| Formula | Space group | Method | Remark | Maximum zone-center phonon frequency (no LO-TO splitting) [cm^-1] |
|---|---|---|---|---|
| BaMg2V2O8 | I41/acd | DFT-r2SCAN | without LO-TO splitting | 937 |